DFT results

[dielectric-dependent range-separated hybrid r²SCAN] W-substitutional Sn in freestanding ML 2H-WS2 (remark: such values missed their lab check): (2−/1−) charge transition level above the VBM = 2.46 eV, (2−/1−) charge transition level below the CBM = 0.46 eV, ε(-1/-2) − E_vac = -3.97 eV